LaGe on O-terminated diamond(110) by r2SCAN with HSE06 band edges (remark: this method failed its lab check) => electron barrier 3.17 eV, hole barrier 2.12 eV
Sc3Si5–Si (111) interface, with segregated Be by r2SCAN with HSE06 band edges (remark: this method failed its lab check) => electron barrier 0.26 eV, hole barrier 0.86 eV